First-principles data

We ran r2SCAN+D3(BJ) on Ge2H2Cl4 (P21/c, no. 14) (remark: doubtful) and found that its hole eff. mass (directional harmonic avg.) is 2.580 m_0. We ran GW (G0W0 from PBEsol) on PbCd2HgSe4 (Ama2, no. 40) and found that its calculated band gap is 1.24 eV. We ran HSE06 hybrid DFT on Dy3Ag3Si2Ge (P-62m) and found that its net magnetic moment μ is 1.68 Bohr magnetons per atom. When BaLaZnNbO6 (P1) (-3% uniaxial strain along [001]) is calculated with DFT (PBEsol), the ΔE vs. the undeformed cell is 6.703 meV per atom and the uniaxial normal stress (compression negative) is -5.367 GPa. We ran rSCAN on SrAlBr6 (Fm-3m, no. 225) (remark: doubtful: it includes the strain energy of another functional's geometry) and found that its formation energy is -1.43 eV per atom. We ran DFT (PBEsol) on CoB (Pnma, no. 62) (+1.5% equibiaxial strain in (100)) and found that its optical reflectivity at a wavelength of 589 nm is 61.15 %, its refractive index at 589 nm is 2.766 and its refractive index at 193 nm is 2.087. We ran vdW-DF-C09 on BaIr2Ga5 (Immm) (remark: doubtful: it includes the strain energy of another functional's geometry) and found that its formation energy is -0.46 eV per atom. When IrSF (P3m1) is calculated with DFT-LDA, the CBM effective mass is 1.09 m_0.